Computed values

orthorhombic ordered Hf0.25Ti0.75O2 (C222) by r2SCAN meta-GGA -> lowest optical phonon frequency at Γ (imaginary shown as negative) 76.48 cm^-1, average electronic part of the relative permittivity 5.425, orientationally averaged refractive index in the long-wavelength limit 2.329
α-lithium aluminate, +2.4% (0001) biaxial strain by DFT (PBE) -> lowest optical phonon frequency at Γ (imaginary shown as negative) 206.4 cm^-1, average electronic part of the relative permittivity 3.148
cubic Ni3O4 (Fd-3m), +3% (001) biaxial strain by DFT (PBEsol) -> lowest optical phonon frequency at Γ (imaginary shown as negative) 156.6 cm^-1
trigonal ordered Ge0.625Si0.375 (P3m1) by DFT (PBE) -> lowest optical phonon frequency at Γ (imaginary shown as negative) 51.77 cm^-1
tetragonal Co2NiSi6 (I4/mmm), +2.4% (001) biaxial strain by DFT (PBE) -> lowest optical phonon frequency at Γ (imaginary shown as negative) 128.6 cm^-1
W2Ni (Fm-3m) by r2SCAN meta-GGA -> lowest optical phonon frequency at Γ (imaginary shown as negative) 125.0 cm^-1
1T-titanium diselenide, -1.5% (0001) biaxial strain by DFT-LDA -> lowest optical phonon frequency at Γ (imaginary shown as negative) 144.4 cm^-1
BiTeCl, sheet, -1.6% uniaxial strain along a shortest lattice vector by SevenNet-0 (machine-learned potential) -> lowest optical phonon frequency at Γ (imaginary shown as negative) 58.19 cm^-1
Cu2GaAlO4 (P-3m1), +3.6% biaxial strain in the (10-10) plane, other dimensions held by DFT (PBEsol) -> lowest optical phonon frequency at Γ (imaginary shown as negative) 72.98 cm^-1
trigonal Ga2AlP2As (P3m1) by DFT (PBE) -> lowest optical phonon frequency at Γ (imaginary shown as negative) 69.61 cm^-1
monoclinic HfSSe (P2/m), uniaxially strained by -0.5% along [001] by PBE+D3(BJ) -> lowest optical phonon frequency at Γ (imaginary shown as negative) 58.87 cm^-1
tetragonal ordered Sr0.5Ca0.5TiO3 (I-42m), -1.2% (001) biaxial strain by DFT (PBEsol) -> lowest optical phonon frequency at Γ (imaginary shown as negative) -43.79 cm^-1, average electronic part of the relative permittivity 6.306, orientationally averaged refractive index in the long-wavelength limit 2.511, refractive index difference n_e − n_o -0.007
trigonal MnFe2 (P-3m1) by MEAM (force field) -> lowest optical phonon frequency at Γ (imaginary shown as negative) 143.5 cm^-1
monoclinic In2GeSiO7 (Cm) by MACE-MPA-0 (machine-learned potential) -> lowest optical phonon frequency at Γ (imaginary shown as negative) 96.10 cm^-1
famatinite Ga0.75Al0.25As, uniaxially strained by +1% along [100] by GFN1-xTB (tight binding) -> lowest optical phonon frequency at Γ (imaginary shown as negative) 59.12 cm^-1
CoRu2Si6 (P-3m1) by SevenNet-l3i5 (machine-learned potential) -> lowest optical phonon frequency at Γ (imaginary shown as negative) 101.4 cm^-1